First-principles data

Compound	Space group	Theory	Remark	ΔH_mix relative to Cs4RhO4 (C2/m) and Rb4RhO4 (C2/m) [meV per atom]
Cs2Rb2RhO4	Cm	LDA	doubtful: it includes the strain energy of another functional's geometry	29.13